DFT results

hexagonal MnNiSi, at 3 GPa by r²SCAN -> density of states within about 0.2 eV of the Fermi level 0.635 states/eV per atom, spin polarisation near the Fermi level -53.77 %, largest spin moment on one atom 3.450 μB
CoPd5 in R32, -2% biaxial strain in the (0001) plane by TASK -> density of states within about 0.2 eV of the Fermi level 0.949 states/eV per atom, spin polarisation near the Fermi level -71.28 %, largest spin moment on one atom 2.379 μB
C38-type manganese aluminum germanide, -1.5% biaxial strain in the (001) plane by LDA -> density of states within about 0.2 eV of the Fermi level 0.523 states/eV per atom, spin polarisation near the Fermi level -13.88 %, largest spin moment on one atom 2.164 μB; vs experimental value: unstrained MnAlGe (Cu2Sb type, P4/nmm): ordered moment 1.7 μB (for Mn, M(I) site)
CoNi$_4$Cu$_3$ in P2/m, +1% biaxial strain in the (001) plane by HISS (remark: doubtful: the run may have ended in a false, metastable or unconverged electronic or spin state) -> density of states within about 0.2 eV of the Fermi level 0.248 states/eV per atom, spin polarisation near the Fermi level -17.22 %, largest spin moment on one atom 2.315 μB, energy relative to the unstrained cell 1.922 meV/atom
Nb$_6$AlGa in Pm$\bar{3}$, on the lattice of Nb6AlSn by optB86b-vdW -> density of states within about 0.2 eV of the Fermi level 1.532 states/eV per atom
PdAu$_3$Sn$_6$ in P3m1, -0.8% biaxial strain in the (0001) plane by GGA-PBEsol (remark: doubtful: the average over energy may be far from the value at the Fermi level itself, and can even change the other way) -> density of states within about 0.2 eV of the Fermi level 0.418 states/eV per atom
TiV$_2$Mn in Fm$\bar{3}$m by HSE06 -> density of states within about 0.2 eV of the Fermi level 1.147 states/eV per atom, mean Fermi velocity 4.212 10⁵ m/s
VNiCoGa in F$\bar{4}$3m by N12 -> density of states within about 0.2 eV of the Fermi level 1.210 states/eV per atom, mean Fermi velocity 1.577 10⁵ m/s, spin polarisation near the Fermi level -23.19 %, largest spin moment on one atom 0.404 μB